Calculated properties

CCSD(T)//ωB97X-D3(BJ) predicts that the gas-phase ligand exchange Al(CH3)2Cl + SiCl(CH3)3 → Al(CH3)Cl2 + Si(CH3)4 (remark: not checked against measurements) has an activation enthalpy at 298 K relative to the separated reactants on the singlet surface of 91.2 kJ mol⁻¹.

RPBE//rev-vdW-DF2 gives the dissociation of adsorbed TaF into adsorbed Ta and F on the Si-terminated TaSi$_{2}$(10$\bar{1}$2) surface precovered with 2.6 SiCl per nm² (1.53 nm² cell) (remark: this method puts whole depositions too far uphill) a reaction energy for separately adsorbed reactants and products of 1.42 eV.

LAK on r²SCAN geometries gives an O atom (neighbours Zn at 1.90 Å (which has 3 O), Zn at 2.01 Å (4 O), Zn at 2.02 Å (4 O), Zn at 2.04 Å (4 O); 2.41 Å from the defect) at an O vacancy (charge +2; the missing O was bonded to 4 Zn; nearest metals Zn at 1.9 Å, Zn at 2.1 Å, Zn at 2.4 Å, Zn at 2.9 Å and Zn at 2.9 Å) in amorphous ternary oxide containing indium and zinc in a mole ratio of 1 to 3 (remark: such values missed their lab check; a learned potential made the glass) a ¹⁷O quadrupole coupling constant (C_Q) of -2.40 MHz and an asymmetry parameter of the nuclear quadrupole interaction of 0.64.

r²SCAN+rVV10 predicts that BCl$_{3}$ adsorbed on hydroxylated α-Al$_{2}$O$_{3}$(0001), with 5.1 terminal OH and 5.1 bridging OH per nm² (coverage 0.73 per nm², intact) (remark: at best metastable, as a reacted form is lower in r2SCAN+rVV10) has a shortest adsorbate–surface B–O distance of 1.52 Å, a minimum H-bond length, surface O-H···Cl (H···acceptor distance) of 2.18 Å and a maximum change in B–Cl bond length upon adsorption of 0.143 Å.